Computed values

corundum-type In2O3 in R-3c, (0001) surface, 7.3 Å film
functional: revPBE+D3(BJ)
theoretical band gap: 1.71 eV
experiment: bulk In2O3 (corundum type, R-3c): band gap = 3.0 eV (approximate)

ordered SnS1.75Se0.25 in No. 8, atomically thin sheet, 1 layer
functional: PBE+D3
theoretical band gap: 1.10 eV